Calculated properties

DFT-PBEsol gives an YFe(201) slab [Pnma] (spin-restricted) a surface energy per unit area of 1.62 J/m2.
DFT-r2SCAN gives a Ca3Si4(21-30) slab [P6_3/m] a surface energy per unit area of 1.02 J/m2.
HSEsol predicts that Cs2AgInCl6 double perovskite [Fm-3m] has a calculated smallest direct band-gap energy E_g,dir of 2.33 eV, a calculated band gap in the presence of spin-orbit coupling of 2.31 eV, a calculated density of 4.14 g/cm³ and an energy above the convex hull of competing phases of -12 meV atom⁻¹.
DFT-r2SCAN predicts that TaVWCrAgAl [P4mm] has a total magnetic moment per atom of 0.02 μB/atom.
r2SCAN+U gives Ti2WO6 [P2_1/m] a largest atom-resolved magnetic moment of 0.84 μB, a magnetisation μ_0M of 0.00 T and an energy of the lowest non-ferromagnetic order relative to the ferromagnetic state of -16 meV per magnetic atom.
r2SCAN+rVV10 gives Cd4AlPTe4 [P2_1] a ΔH_f of -0.50 eV atom⁻¹.
r2SCAN+rVV10 predicts that PtSi2P4 [Pna2_1] has a calculated band-gap energy of 0.06 eV.
r2SCAN+U+rVV10 predicts that FeCr2O4 [I41/amd] has a ΔH_f of -2.17 eV atom⁻¹. When FeCr2O4 (chromite, Fd-3m) is measured, the formation enthalpy is -1444.7 kJ/mol (298 K).